{"compound": "Sr4Al6O12Te", "space_group": "I-43m", "system": "gap: HSE06, wavelength: 589, thickness: 500", "method": "r²SCAN with spin-orbit coupling, by independent particles and with the shift to HSE06's gap, at 589 nm", "refractive index n at 589 nm with SOC (below the direct band gap)": 1.77, "birefringence Δn at 589 nm for a photon energy below the direct gap with spin-orbit coupling included": 0.000}
{"compound": "Ba2OTe", "space_group": "No. 129", "system": "gap: HSE06, wavelength: 589, thickness: 500", "method": "r²SCAN with spin-orbit coupling, by independent particles and with the shift to HSE06's gap, at 589 nm", "refractive index n at 589 nm with SOC (below the direct band gap)": 2.34, "birefringence Δn at 589 nm for a photon energy below the direct gap with spin-orbit coupling included": 0.098}
{"compound": "SeBr2Cl2", "space_group": "No. 121", "system": "gap: HSE06, wavelength: 589, thickness: 500", "method": "r²SCAN with spin-orbit coupling, by independent particles and with the shift to HSE06's gap, at 589 nm", "refractive index n at 589 nm with SOC (below the direct band gap)": 2.50, "birefringence Δn at 589 nm for a photon energy below the direct gap with spin-orbit coupling included": 0.212}
{"compound": "AuGaO3", "space_group": "Pmma", "system": "gap: HSE06, wavelength: 589, thickness: 500", "method": "PBE with spin-orbit coupling, by independent particles and with the shift to HSE06's gap, at 589 nm", "refractive index n at 589 nm with SOC (below the direct band gap)": 2.44, "birefringence Δn at 589 nm for a photon energy below the direct gap with spin-orbit coupling included": 0.601}
{"compound": "ordered Rb0.5K0.5Br3", "space_group": "No. 10", "system": "gap: HSE06, wavelength: 589, thickness: 500", "method": "r²SCAN with spin-orbit coupling, by independent particles and with the shift to HSE06's gap, at 589 nm", "refractive index n at 589 nm with SOC (below the direct band gap)": 2.11, "birefringence Δn at 589 nm for a photon energy below the direct gap with spin-orbit coupling included": 0.736}